DFT results

compound, space group, case, method, remark, maximum S²σ/τ at 300 K [×10¹⁰ W/(m K² s)], maximum S²σ/τ at 600 K [×10¹⁰ W/(m K² s)], maximum S²σ/τ at 900 K [×10¹⁰ W/(m K² s)]
NbNiAs, Pnma, holes, r2SCAN + spin-orbit coupling, "The undoped crystal's own electrons and holes change the coefficient by 10 μV/K or more up to 10²¹ per cm³ at 300 K, up to 10²¹ at 600 K and up to 10²¹ at 900 K, and the second set's often at heavier doping and lower temperature too. Those values, of which some even have their sign reversed, hang on the overlap, and on giving electrons and holes the same relaxation time. r2SCAN can close a real gap. HSE06 gives these bands no gap", 9.8, 15, 7.0